Simulation summary

We ran r²SCAN on N diffusion along the Mo Σ13(510)[001] symmetric tilt GB (bcc) (remark: this method missed its lab check) and found that its segregation energy, E_seg, with respect to the most stable bulk site in Mo (negative for attraction) is -1.93 eV.